Computed values

| Compound | Symmetry | Theory | Energy of formation [eV per atom] |
|---|---|---|---|
| Sc2WN4 | P21/c | r2SCAN meta-GGA | -1.36 |